Calculated properties

Q: What does PBEsol at r2SCAN's lattice give for a germanium substitutional complexed with hydrogen in an interstitial position in diamond cubic Si (space group Fd-3m) (charge +1, nearly C3v symmetry) (remark: the structure may be metastable in r2SCAN)?
A: The bond length H-Si (at the defect, 64-site cell, one k-point) is 1.575 Å.